First-principles data

amorphous indium gallium oxide with an atomic In:Ga ratio of 3:1, O atom (bonded to 3 In; to 4 In without the defect; 3.77 Å from the defect) at interstitial H (charge -1; as a hydroxyl; nearest metals In at 2.6 Å, In at 2.6 Å, In at 2.6 Å, In at 2.8 Å and In at 3.1 Å) by HSE06 on r2SCAN geometries (remark: such values missed their lab check; a learned potential made the glass; it may ionize in a larger cell; metals trap two of the electrons, and in HSE06 such forms are almost never as stable as charge +1; includes a lasting rearrangement of the glass) → NQCC C_Q for ¹⁷O 5.55 MHz
amorphous indium zinc oxide with an atomic In:Zn ratio of 1:1, O atom (bonded to 2 In and 2 Zn at 1.99 to 2.16 Å), sample 4, generated by quenching, no defect introduced by r2SCAN with semicore states (remark: such values missed their lab check; a learned potential made the glass) → NQCC C_Q for ¹⁷O 3.47 MHz
a-InGaZnO4 model prepared by cooling at 270 K/ps, O atom (bonded to 2 Ga and 1 Zn; 2.63 Å from the defect) at an O vacancy holding one H (charge +1; as H on metal; the missing O was bonded to 1 In and 3 Zn; nearest metals Zn at 1.9 Å, Zn at 2.3 Å, In at 2.6 Å, Zn at 2.9 Å and Ga at 3.2 Å) by LAK on r2SCAN geometries (remark: such values missed their lab check; a learned potential made the glass; includes a lasting rearrangement of the glass) → NQCC C_Q for ¹⁷O 5.63 MHz
amorphous In-Ga-Zn-O (In:Ga:Zn = 4:1:1), O atom (bonded to 2 In and 2 Ga; 2.94 Å from the defect) at an O vacancy holding one H (charge +1; as H on metal; the missing O was bonded to 3 In and 1 Ga; nearest metals In at 2.2 Å, In at 2.3 Å, Zn at 2.8 Å, In at 2.8 Å and Ga at 3.3 Å) by HSE06 on r2SCAN geometries (remark: such values missed their lab check; a learned potential made the glass) → NQCC C_Q for ¹⁷O 4.04 MHz